Simulation summary

monoclinic ordered HfSnS$_{1.5}$Se$_{2.5}$ (space group Cm), two-dimensional structure, 2-layer stack / r2SCAN+D3(BJ) (remark: doubtful) / ionization energy: 6.31 eV